| crystal | case | functional | result |
|---|---|---|---|
| gaseous NbF4(OtBu)⁻ | doublet, anion of: (tert-butoxo)tetrafluoroniobium | ωB97X-D3(BJ) | Hirshfeld charge on the Nb atom 0.80 e; least positive Hirshfeld charge on one F atom -0.40 e; most positive Hirshfeld charge on one F atom -0.33 e; Hirshfeld charge on the tert-butoxo ligand -0.38 e; Hirshfeld spin population on the Nb atom 0.81; lowest Hirshfeld spin population on one F atom 0.01 |
| gaseous NbHEt4⁺ | doublet, rearranged, cation of: tetraethylhydridoniobium | ωB97X-D3(BJ) | Hirshfeld charge on the Nb atom 0.67 e; Hirshfeld spin population on the Nb atom 0.79 |